Simulation summary

## CoPtNi2 [Pmmm]
WC results
density of states within about 0.2 eV of the Fermi level: 1.188 states/eV per atom
mean Fermi velocity: 2.663 10⁵ m/s
spin polarisation near the Fermi level: -66.93 %
largest spin moment on one atom: 1.797 μB

## tetragonal Fe₂CoPd intermetallic [P4/mmm]
DFT-PBEsol results
density of states within about 0.2 eV of the Fermi level: 0.755 states/eV per atom
mean Fermi velocity: 3.304 10⁵ m/s
spin polarisation near the Fermi level: -60.96 %
largest spin moment on one atom: 2.794 μB